LAK on r2SCAN geometries predicts that an O atom (bonded to 1 In, 1 Ga and 1 Zn; 2.85 Å from the defect) at an O vacancy holding one H (charge +1; as H on metal; the missing O was bonded to 2 In and 1 Ga; nearest metals In at 1.9 Å, In at 2.1 Å, Ga at 2.8 Å, Zn at 3.3 Å and Ga at 3.4 Å) in amorphous In-Ga-Zn-O (In:Ga:Zn = 1:3:2) (remark: such values missed their lab check; a learned potential made the glass) has a ¹⁷O quadrupolar coupling constant C_Q of 4.73 MHz.
ωB97X-D3(BJ) predicts that the gas-phase protolysis Pt(MeCp)(CH3)Cl2 + HCl → Pt(MeCp)Cl3 + CH4 has an entropy of the singlet transition state for step 1 of 2 relative to the separated reactants at 298 K and 1 bar of -148.9 J/(mol K) and a ZPE(TS) − ΣZPE(separated reactants) for step 1 of 2 on the singlet path of 2.0 kJ/mol.